crystal  space group  case  functional  remark  result  observed
α-SnS  Pnma  (010) surface, 6.0 Å film  r²SCAN  -  electron affinity 4.34 eV  SnS (Pnma): electron affinity = 3.65 eV (single crystal, 300 K, XPS and IPES)
K5Te3  I4/m  -  GGA-PBE  -  computed widest gap near the Fermi level 0.235 eV; computed gap between filled and empty levels 0.235 eV  -
3R-MoS2  -  two-dimensional structure, 2 layers  r²SCAN+D3(BJ)-ATM  -  computed smallest direct gap 1.746 eV  -
SiGe5C2  P-42m  In substitutional on Ge (next to 4 Ge), 1 in 20  GGA-PBE  -  density of states within about 0.4 eV of the Fermi level 0.208 states/eV per atom  -
anatase HfO2(110)  -  5.6 Å film  BLYP  -  electron affinity 2.36 eV  HfO2 (phase not stated): electron affinity = 2.7 eV
Zn6SSe5  P3m1  neutral Se vacancy (site 2 of 5), 36-atom cell, from the pure elements  GGA-PBE  doubtful: it includes the strain energy of another functional's geometry  formation energy 2.85 eV  -
Ag5Pb2O6  P-31m  neutral Pb vacancy, 26-atom cell, from the pure elements  SevenNet-l3i5 (machine-learned potential)  -  formation energy 4.65 eV  -
K5AuPAs  P6_3mc  neutral As vacancy, 32-atom cell  LDA  doubtful: the moment doesn't fit the electron count, so bands are partly filled on this k-mesh  net spin moment of the cell 0.599 μB; largest spin moment on one atom 0.028 μB  -
Ni3Ga4  C2/m  -  r²SCAN+rVV10  -  density of states within about 0.2 eV of the Fermi level 0.437 states/eV per atom  -
D023 ZrAl3  I4/mmm  Hg substitutional on Al (site 3 of 3), 16.7% Hg  r²SCAN  -  lattice constant a 4.101 Å; lattice constant c 17.22 Å; mean distance from the doped site to its 12 nearest neighbours 2.962 Å; change in volume per atom 5.228 %  -
Au2SO4  Fddd  sheet, 1 layer  PBE+D3(BJ)  -  formation energy -0.51 eV per atom  -
TaSi  Fm-3m  -  GGA-PBE  -  lattice constant a 5.152 Å; density 10.15 g/cm³; mean distance to the nearest neighbour 2.576 Å; mean distance from Si to its 6 nearest neighbours 2.576 Å  -
LiSrTiH6  F-43m  Zn substitutional on Li, 1 in 4  GGA-PBE  doubtful: the cell isn't fully relaxed  net spin moment of the cell 5.001 μB; largest spin moment on one atom 0.981 μB  -
half-Heusler HfNiSn  F-43m  (110) surface, 6.5 Å film  GGA-PBE  -  surface energy 1.88 J/m²  -
HfNb8N9  I4_1md  far pair  r²SCAN  -  shortest distance between the two Hf atoms 5.073 Å  -
scheelite SrWO4  I4_1/a  Mo substitutional on W, 1 in 4  r²SCAN  -  lattice constant a 5.439 Å; lattice constant c 11.95 Å; mean distance from the doped site to its 4 nearest neighbours 1.778 Å; change in volume per atom -0.161 %  -
CdZn2S3(100)  I-4m2  5.9 Å film  PBE+U  -  electron affinity 3.87 eV  -
MgS  P6_3mc  neutral Mg interstitial, 64-atom cell, S-rich  r²SCAN  -  formation energy 7.11 eV  -
Ge3Si  Cm  -  r²SCAN  -  computed widest gap near the Fermi level 0.384 eV; computed gap between filled and empty levels 0.384 eV  -
ReTcO6  P4/mmm  neutral Re-on-Tc antisite, 32-atom cell  GGA-PBEsol  -  mean outward shift of the defect site's first shell of neighbours 0.002 Å; largest shift of a host atom 0.021 Å  -
Al3NO3  R-3m  Ge substitutional on N, 1 in 4  GGA-PBEsol  -  substitution energy 8.78 eV  -
Ge3Si7  P1  neutral Si vacancy (site 2 of 7), 30-atom cell  GGA-PBEsol  -  mean outward shift of the defect site's first shell of neighbours -0.556 Å; largest shift of a host atom 2.158 Å  -
Pt5Pd3  P2/m  In substitutional on Pd (next to 6 Pd and 6 Pt), 16.7% In  LDA  doubtful  density of states within about 0.4 eV of the Fermi level 1.225 states/eV per atom  -
alpha-GeTe(11-20)  -  4.2 Å film  r²SCAN  -  electron affinity 4.09 eV  GeTe (R3m): electron affinity = 4.2 eV (2e+20 carriers per cm³, from Al-Al2O3-GeTe junction, tunnelling)
TiAl2GaO6  R3  -  WC  -  density of states within about 0.4 eV of the Fermi level 0.340 states/eV per atom; spin polarisation near the Fermi level 98.19 %; largest spin moment on one atom 0.760 μB  -
GeSiN2O  Cc  -  PBE0@PBE  -  computed smallest direct gap 6.178 eV  -
Sc2Ge2S5  -  sheet  WC  -  ionization potential 6.04 eV  -
Co7Cu3  Amm2  Ni substituting for Co (site 6 of 7), 7.14% Ni  LDA  -  density of states within about 0.4 eV of the Fermi level 1.024 states/eV per atom; spin polarisation near the Fermi level -50.11 %; net spin moment of the cell 20.12 μB; largest spin moment on one atom 1.527 μB  -
Sc2Ni2SnTe(11-20)  R3m  8.6 Å film  LDA  doubtful: it includes the strain energy of another functional's geometry  surface energy 1.60 J/m²  -
SnPtS2Se2  Pm  -  r²SCAN+rVV10  -  lattice constant a 5.689 Å; lattice constant b 3.698 Å; lattice constant c 6.368 Å; density 6.642 g/cm³; mean distance to the nearest neighbour 2.476 Å; β of the conventional cell 91.04 °  -
ScGe2SbSe5  P3m1  -  rev-vdW-DF2  doubtful  mean electron effective mass 0.58 electron masses  -
Mg2Pb(111)  Fm-3m  15.9 Å film  GGA-PBEsol  -  work function 3.32 eV  -